Calculated properties

Q: What does HSE06 give for SrSiV2O8 (space group P-3m1) (remark: doubtful: the cell's symmetry or starting geometry may have kept it from a lower structure)?
A: The calculated band gap is 4.47 eV.

In the lab, unstrained ZnSnP2 (chalcopyrite, I-42d) shows a band gap of 1.66 eV (at Γ).
Task: estimate the HSE06 result for chalcopyrite ZnSnP2 (space group I-42d) (-2% biaxial strain in the (001) plane).
Answer: calculated band gap 1.74 eV

Q: What does PBEsol give for V2FeGa (space group Ama2)?
A: The calculated band gap is 0.00 eV.

In experiments on NbO2 (I41/a), the band gap is 0.88 eV.
Task: estimate the r2SCAN result for rutile NbO2 (space group P42/mnm).
Answer: calculated band gap 0.00 eV

As measured, unstrained AuAl (monoclinic B31, P21/m) has a band gap of 0 eV (metallic, no gap).
Task: estimate the HSE06 result for AuAl (space group P21/m) (uniaxial strain ∥ [001]: +1.5%, transverse dimensions constant).
Answer: calculated band gap 0.00 eV

Task: estimate the r2SCAN result for ScAu2Sn (space group R-3m).
Answer: calculated band gap 0.00 eV

Q: What does HSE12s give for NbCo2Cu (space group I4/mmm) (cell parameters taken from MoCo2Cu)?
A: The calculated band gap is 0.00 eV.

Q: What does HSE06+D3 give for BiAsSe2Te (space group R-3m)?
A: The calculated band gap is 1.06 eV.

Q: What does HSE06 give for Y4Au3Zn (space group P4/mmm) (-1% equibiaxial strain in (001))?
A: The calculated band gap is 0.00 eV.

Measurements on Ag2CdGeS4 (orthorhombic) find a band gap of 2.32 eV.
Task: estimate the r2SCAN result for wurtz-stannite Ag2CdGeS4.
Answer: calculated band gap 1.06 eV

Measurements on unstrained PbO (litharge (α, tetragonal), P4/nmm) find a band gap of 1.9 eV.
Task: estimate the HSE06 result for alpha-PbO (space group P4/nmm) (uniaxial strain ∥ [100]: +2%, transverse dimensions constant).
Answer: calculated band gap 2.03 eV

Q: What does r2SCAN give for MgGeIn2Sb2O8 (space group Cm)?
A: The calculated band gap is 2.18 eV.